crystal  symmetry  case  functional  remark  result
thulium rhodium carbide (TmRh3C)  Pm-3m, cubic  -  r2SCAN meta-GGA  -  rms displacement along one axis at 298 K (Tm) 0.071 Å; rms displacement along one axis at 298 K (Rh) 0.072 Å; rms displacement along one axis at 298 K (C) 0.074 Å
MnInTeO$_{6}$  Pc, monoclinic  -  HSE06 hybrid DFT  -  electronic permittivity 4.52; refractive index 2.13; birefringence 0.180; reflectance below the gap 0.130; electronic polarisability 13.5 Å³ per formula unit
MnV(PO$_{4}$)$_{2}$F$_{2}$  P$\bar{1}$, triclinic  temperature: 300 K  r2SCAN+U  -  median speed (heat carriers along the best direction) 2.8 km/s; median lifetime (heat carriers along the best direction) 5.9 ps
MgHgZn$_{2}$Se$_{4}$  I$\bar{4}$2m, tetragonal  -  r2SCAN+rVV10  -  thermal expansion at 300 K (a) 5.6 ppm/K; thermal expansion at 300 K (b) 5.6 ppm/K; thermal expansion at 300 K (c) 5.9 ppm/K
HfCoAs  Pnma, orthorhombic  hole transport  HSE06+SOC  -  highest power factor over relaxation time (300 K) 8.8 ×10¹⁰ W/(m K² s); highest power factor over relaxation time (600 K) 12 ×10¹⁰ W/(m K² s); highest power factor over relaxation time (900 K) 6.4 ×10¹⁰ W/(m K² s)
BiAlO3  Pcca  -  r2SCAN meta-GGA  -  rms displacement at 298 K (Bi, a) 0.078 Å; rms displacement at 298 K (Bi, b) 0.085 Å; rms displacement at 298 K (Bi, c) 0.076 Å; rms displacement at 298 K (Al, a) 0.071 Å; rms displacement at 298 K (Al, b) 0.065 Å; rms displacement at 298 K (Al, c) 0.074 Å
BaTeS3  Pnma  at 300 K  r2SCAN+rVV10  -  median free path (heat carriers) 7.9 nm; median speed (heat carriers) 1.7 km/s; median lifetime (heat carriers) 4.2 ps
magnesium zinc manganese oxide (MgZnMnO4)  Imma, orthorhombic  -  r2SCAN+U  -  energy of formation -2.2 eV per atom
GeIrS  P2$_{1}$/c, monoclinic  -  r2SCAN meta-GGA  without LO-TO splitting  top optical phonon 371 cm⁻¹
TlSc$_{3}$(BO$_{3}$)$_{4}$  R32, rhombohedral  -  r2SCAN meta-GGA  -  rms displacement at 298 K (O, c) 0.101 Å; rms displacement at 298 K (O, perpendicular to c) 0.084 Å
CaBi$_{2}$Se$_{4}$  R$\bar{3}$m, rhombohedral  -  r2SCAN+rVV10  -  mean phonon frequency (Ca) 177 cm-1; mean phonon frequency (Bi) 76 cm-1; mean phonon frequency (Se) 123 cm-1
Ag$_{2}$MnSb$_{2}$S$_{6}$  C2/m, monoclinic  -  r2SCAN meta-GGA  -  mean phonon frequency (Ag) 76 cm-1; mean phonon frequency (Mn) 136 cm-1; mean phonon frequency (Sb) 117 cm-1; mean phonon frequency (S) 189 cm-1
CoSn$_{2}$O$_{5}$  Cmcm, orthorhombic  -  HSE06 hybrid DFT  -  electronic permittivity 3.72; refractive index 1.93; birefringence 0.062; reflectance below the gap 0.101; electronic polarisability 11.9 Å³ per formula unit
C$_{6}$H$_{3}$Li$_{2}$N$_{3}$O$_{7}$  P2$_{1}$, monoclinic  -  r2SCAN+rVV10  -  mean phonon frequency (Li) 387 cm-1; mean phonon frequency (C) 910 cm-1; mean phonon frequency (O) 500 cm-1; mean phonon frequency (N) 799 cm-1; mean phonon frequency (H) 1555 cm-1
Ca$_{2}$Bi$_{2}$O$_{7}$  Imma, orthorhombic  mobile electrons  HSE06+SOC  -  Seebeck coefficient at 300 K (doping 1e+18 per cm³) -339 μV/K; Seebeck coefficient at 300 K (doping 1e+19 per cm³) -157 μV/K; Seebeck coefficient at 300 K (doping 1e+20 per cm³) -44 μV/K
CuMg$_{2}$InS$_{4}$  I$\bar{4}$2m, tetragonal  -  r2SCAN+SOC  -  undoped Seebeck coefficient (a, 900 K) -707 μV/K; undoped Seebeck coefficient (c, 900 K) -772 μV/K
LuNiAl  P-62m  -  r2SCAN meta-GGA  -  resistivity rise at 300 K 0.36 % per K; resistivity at 77 K 4.7 μΩ cm; resistivity of 8nm wire along best of three axes at 300 K 19 μΩ cm; current weighted mean free path at 300 K 4.7 nm; Drude lifetime at 300 K 9.1 fs; electronic thermal conductivity by Wiedemann Franz at 300 K 27 W/(m K)
BiScO$_{4}$  P2/c, monoclinic  -  r2SCAN meta-GGA  -  nearest neighbours (Bi–O) 2.05 Å; nearest neighbours (Sc–O) 2.09 Å
sodalite-type Li$_{4}$Be$_{3}$(PO$_{4}$)$_{3}$Cl  -  mobile electrons  HSE06+SOC  -  Seebeck coefficient at 300 K (doping 1e+18 per cm³) -418 μV/K; Seebeck coefficient at 300 K (doping 1e+19 per cm³) -226 μV/K; Seebeck coefficient at 300 K (doping 1e+20 per cm³) -75 μV/K
Li$_{3}$TbBi$_{2}$  P$\bar{3}$m1, trigonal  mobile electrons  r2SCAN+SOC  The undoped crystal's own electrons and holes change the coefficient by 10 μV/K or more up to 10²¹ per cm³ at 300 K, up to 10²¹ at 600 K and up to 10²¹ at 900 K, and the second set's often at heavier doping and lower temperature too. Those values hang on the overlap, and on giving electrons and holes the same relaxation time. r2SCAN can close a real gap. In the DFT code and without spin-orbit coupling, HSE06 gives these bands a gap of 0.02 eV  Seebeck coefficient at 600 K (doping 1e+18 per cm³) -24 μV/K; Seebeck coefficient at 600 K (doping 1e+19 per cm³) -26 μV/K; Seebeck coefficient at 600 K (doping 1e+20 per cm³) -37 μV/K; Seebeck coefficient at 600 K (doping 1e+21 per cm³) -67 μV/K
LiMnVO$_{4}$  Cmcm, orthorhombic  -  r2SCAN+U  -  rms displacement at 298 K (Li, a) 0.162 Å; rms displacement at 298 K (Li, b) 0.108 Å; rms displacement at 298 K (Li, c) 0.105 Å; rms displacement at 298 K (Mn, a) 0.086 Å; rms displacement at 298 K (Mn, b) 0.081 Å; rms displacement at 298 K (Mn, c) 0.079 Å
Cu$_{2}$MoS$_{4}$  P$\bar{4}$2m, tetragonal  hole transport  HSE06+SOC  -  highest power factor over relaxation time (with a coefficient of at least 100 microvolt per K, 300 K) 16 ×10¹⁰ W/(m K² s)
HfZnPN  R$\bar{3}$m, rhombohedral  mobile electrons  HSE06+SOC  -  highest power factor over relaxation time (300 K) 14 ×10¹⁰ W/(m K² s); highest power factor over relaxation time (600 K) 29 ×10¹⁰ W/(m K² s); highest power factor over relaxation time (900 K) 42 ×10¹⁰ W/(m K² s)
Na$_{2}$ZnO$_{2}$  P2$_{1}$/c, monoclinic  temperature: 300 K  r2SCAN meta-GGA  -  median free path (heat carriers) 17 nm; median speed (heat carriers) 2.7 km/s; median lifetime (heat carriers) 5.5 ps